1. a Si vacancy near the interface of SiO2 on the polar faces of 4H-SiC (model 3), 0.6 Å into the 4H-SiC from interface 1, the Si face, (0001), of 4H-SiC against SiO2, at a site bonded to 3 C + 1 O: HSE (remark: one site in one model) net spin moment, q = -4 0.00 μB, d_min(C–C) across the vacancy, q = -4 3.30 angstrom
2. extra H atom at an interstitial site near the amorphous HfO2/amorphous SiO2 interface, 4.0 Å into the amorphous HfO2 from interface 1, bonded to 1 O at charge +2, bonded to 3 Hf at charge -1: HSE (remark: one site in one model) net spin moment, q = +2 1 μB, closest-neighbor bond length of the H atom, to O, charge state +2 0.976 angstrom, partial charge of the hydrogen atom from intrinsic atomic orbitals, charge state +2 0.37 e, maximum Hirshfeld spin moment on a single atom (O), charge state +2 0.65 μB
3. interstitial Si atom in the vicinity of the SiO2/Si3N4 interface, 2.4 Å into the amorphous Si3N4 from interface 1, bonded to 2 N + 1 O + 1 Si at charge +2, bonded to 2 N + 1 Si at charge -2: HSE (remark: one site in one model; the defect moves or rebonds away from this site; its depth differs with its charge) net spin moment, q = -1 1 μB, closest-neighbor bond length of the Si atom, to N, charge state -1 1.740 angstrom, partial charge of the silicon atom from intrinsic atomic orbitals, charge state -1 0.72 e, maximum Hirshfeld spin moment on a single atom (Si), charge state -1 0.53 μB
4. Si vacancy near the SiO2/Si(001) interface (model 3), 0.5 Å into the Si from interface 1, at a site bonded to 4 Si: HSE (remark: one site in one model) net spin moment, q = 0 0.00 μB, d_min(Si–Si) across the vacancy, q = 0 2.65 angstrom
5. V_O + SH complex near the a-SiO2/a-InGaZnO4 interface, 0.8 Å into the amorphous InGaZnO4 from interface 1: HSE (remark: one site in one model; the passivant doesn't stay bonded at the defect) net spin moment, q = +6 1 μB, maximum Hirshfeld spin moment on a single atom (S), charge state +6 0.48 μB
6. O interstitial near the interfaces of ZrO2 on SiO2 on Si(001), 0.6 Å into the Si from interface 1, the upper (001) face of Si against SiO2, bonded to 2 Si at charge 0: HSE (remark: one site in one model; the defect moves or rebonds away from this site) net spin moment, q = 0 0.00 μB, closest-neighbor bond length of the O atom, to Si, charge state 0 1.611 angstrom, partial charge of the oxygen atom from intrinsic atomic orbitals, charge state 0 -0.91 e
7. silicon vacancy near the interface of HfO2/SiO2 on the (001) surface of Si, 7.2 Å into the Si from interface 1, the upper (001) face of Si against SiO2, at a site bonded to 4 Si: HSE (remark: one site in one model) net spin moment, q = +1 1 μB, d_min(Si–Si) across the vacancy, q = +1 3.53 angstrom, maximum Hirshfeld spin moment on a single atom (Si), charge state +1 0.46 μB